Computed values

rhombohedral In$_3$Se [R$\bar{3}$m, #166] was studied in hybrid DFT (HSE06), where its DOS within ~0.2 eV of E$_F$ equals 0.337 states/eV per atom and its mean Fermi velocity ⟨v$_F$⟩ equals 9.682 10⁵ m/s.

Within optB86b-vdW, PtVSe₃Te [Pm] is found to have a DOS within ~0.2 eV of E$_F$ of 0.387 states/eV per atom, a spin polarization around the Fermi energy of 60.77 % and a highest spin moment of any atom of 1.117 Bohr magnetons.

tetragonal FeCo$_8$ [I4/mmm, #139] was studied in vdW-DF-cx+SOC, where its DOS within ~0.2 eV of E$_F$ equals 1.059 states/eV per atom, its highest spin moment of any atom equals 2.533 Bohr magnetons and its maximum magnitude of the site-projected orbital moment equals 0.073 Bohr magnetons.

The (101) surface of Mg4Pt5Al [P4/mmm] (8.6 Å film) was studied in v2-sregTM, where its DOS within ~0.2 eV of E$_F$ equals 0.309 states/eV per atom.

Within hybrid DFT (HSE06), the (110) surface of tetragonal IrPt$_8$ [I4/mmm, #139] (t$_{film}$ = 11.7 Å) is found to have a DOS within ~0.2 eV of E$_F$ of 1.160 states/eV per atom.

Within r2SCAN+D3(BJ)-ATM, the (100) surface of orthorhombic LaRhSn$_2$ [Cmcm, #63] (t$_{film}$ = 11.3 Å) is found to have a DOS within ~0.2 eV of E$_F$ of 0.645 states/eV per atom.

The (001) surface of tetragonal TiCuSb [I4/mmm, #139] (t$_{film}$ = 20.1 Å) was studied in vdW-DF2, where its DOS within ~0.2 eV of E$_F$ equals 0.852 states/eV per atom.

Within DFT (PBEsol), the (001) surface of PuPt [Cmcm] (17.0 Å film) is found to have a DOS within ~0.2 eV of E$_F$ of 3.993 states/eV per atom, a spin polarization around the Fermi energy of 88.32 % and a highest spin moment of any atom of 5.025 Bohr magnetons.

Within rev-vdW-DF2, HgTlF6 [P-1] (remark: doubtful: the average over energy may be far from the value at the Fermi level itself, and can even change the other way) is found to have a DOS within ~0.2 eV of E$_F$ of 0.620 states/eV per atom.

Within BLYP, tetragonal Ni$_3$Sn [I4/mmm, #139] is found to have a DOS within ~0.2 eV of E$_F$ of 0.590 states/eV per atom and a mean Fermi velocity ⟨v$_F$⟩ of 4.349 10⁵ m/s.

A (100) film of CoPt2Ni (about 9 Å thick ({110} on the underlying tetragonal axes), with Sn for the outermost Pt) was studied in HISS, where its DOS within ~0.2 eV of E$_F$ equals 0.218 states/eV per atom, its spin polarization around the Fermi energy equals 1.47 % and its highest spin moment of any atom equals 2.532 Bohr magnetons.

A (001)-oriented slab of Mn$_2$Zn$_5$ (approximately 10 Å in thickness, {11-23}-oriented with respect to the parent hexagonal axes) was studied in DFT (PBEsol) (remark: not the ground state), where its DOS within ~0.2 eV of E$_F$ equals 0.588 states/eV per atom, its spin polarization around the Fermi energy equals -33.87 % and its highest spin moment of any atom equals 3.627 Bohr magnetons.

Within DFT (r2SCAN), the (110) surface of Ca5Mg4Y [P4/mmm] (8.2 Å film) (remark: doubtful) is found to have a DOS within ~0.2 eV of E$_F$ of 0.991 states/eV per atom.

Within DFT (PBEsol), the (010) surface of monoclinic NiV$_2$Se$_4$ [C2/m, #12] (t$_{film}$ = 8.3 Å) is found to have a DOS within ~0.2 eV of E$_F$ of 0.801 states/eV per atom.

The (001) surface of tetragonal MgIn$_8$ [I4/mmm, #139] (t$_{film}$ = 4.9 Å) was studied in hybrid DFT (HSE06), where its DOS within ~0.2 eV of E$_F$ equals 0.599 states/eV per atom.

Within r2SCAN+D3(BJ)-ATM, the (110) surface of tetragonal Ti$_2$Mo$_2$Ru [I4/mmm, #139] (t$_{film}$ = 6.5 Å) is found to have a DOS within ~0.2 eV of E$_F$ of 0.809 states/eV per atom.

Within DFT (PBEsol), RbO2F2 [C2/m] is found to have a DOS within ~0.2 eV of E$_F$ of 0.860 states/eV per atom.

A (001)-oriented slab of La$_2$Rh$_2$Zn (around 12 Å in thickness, indices relative to the ordered structure's axes, outermost Rh exchanged for Pt) was studied in DFT (PBEsol), where its DOS within ~0.2 eV of E$_F$ equals 0.760 states/eV per atom.

The (11$\bar{2}$0) surface of rhombohedral PtPdSi$_4$ [R$\bar{3}$m, #166] (t$_{film}$ = 6.1 Å) was studied in DFT (r2SCAN), where its DOS within ~0.2 eV of E$_F$ equals 0.328 states/eV per atom.

The (100) surface of monoclinic Ag$_2$Te$_2$Se [C2/m, #12] (t$_{film}$ = 13.8 Å) was studied in hybrid DFT (HSE06), where its DOS within ~0.2 eV of E$_F$ equals 0.317 states/eV per atom.

The (100) surface of orthorhombic TiPtSi$_2$ [Pmn2$_1$, #31] (t$_{film}$ = 8.0 Å) was studied in r2SCAN+SOC, where its DOS within ~0.2 eV of E$_F$ equals 0.435 states/eV per atom.

Within DFT (PBEsol), the (10-10) surface of Sc2CoAl3 [P63/mmc] (4.5 Å film) is found to have a DOS within ~0.2 eV of E$_F$ of 1.139 states/eV per atom.

HfZrCoNi [Amm2] was studied in hybrid DFT (HSE06), where its DOS within ~0.2 eV of E$_F$ equals 0.659 states/eV per atom and its mean Fermi velocity ⟨v$_F$⟩ equals 3.433 10⁵ m/s.

Within EV93, a (11-20) film of LaAuCu2 (about 9 Å thick (on the ordered crystal's own axes), with Ag for the outermost Au) is found to have a DOS within ~0.2 eV of E$_F$ of 0.627 states/eV per atom.

The (100) surface of tetragonal Ta$_3$Mo [I4/mmm, #139] (t$_{film}$ = 6.9 Å) was studied in r2SCAN+SOC (remark: doubtful), where its DOS within ~0.2 eV of E$_F$ equals 1.169 states/eV per atom.

Within DFT-LDA, the (100) surface of tetragonal VPt$_7$ [I4/mmm, #139] (t$_{film}$ = 5.8 Å) is found to have a DOS within ~0.2 eV of E$_F$ of 1.259 states/eV per atom, a spin polarization around the Fermi energy of 18.92 % and a highest spin moment of any atom of 1.315 Bohr magnetons.

hexagonal Sc$_2$Se [P6$_3$/mmc, #194] was studied in SOGGA, where its DOS within ~0.2 eV of E$_F$ equals 1.764 states/eV per atom.

The (11$\bar{2}$0) surface of rhombohedral Rh$_3$Co$_4$ [R3m, #160] (t$_{film}$ = 5.2 Å) was studied in DFT (PBEsol), where its DOS within ~0.2 eV of E$_F$ equals 1.431 states/eV per atom, its spin polarization around the Fermi energy equals -24.61 % and its highest spin moment of any atom equals 1.994 Bohr magnetons.

The (10-10) surface of Y3PdAl3Si2 [P-62m] (11.8 Å film) was studied in DFT (r2SCAN), where its DOS within ~0.2 eV of E$_F$ equals 0.261 states/eV per atom.

CrCo5 [Cm] was studied in DFT (r2SCAN) (remark: doubtful), where its DOS within ~0.2 eV of E$_F$ equals 0.896 states/eV per atom, its spin polarization around the Fermi energy equals -38.45 %, its modulus of rigidity (Hill average) equals 100.7 GPa, its Young's modulus E in the Hill approximation equals 253.7 GPa, its highest spin moment of any atom equals 2.376 Bohr magnetons and its Poisson's ratio ν$_H$ in the Hill approximation equals 0.260.

Within hybrid DFT (HSE06), the (100) surface of ZrMoN [P4/nmm] (8.0 Å film) is found to have a DOS within ~0.2 eV of E$_F$ of 0.463 states/eV per atom.

The (110) surface of TaNi4Al5 [P4/mmm] (6.0 Å film) was studied in HSE12s (remark: doubtful), where its DOS within ~0.2 eV of E$_F$ equals 0.429 states/eV per atom.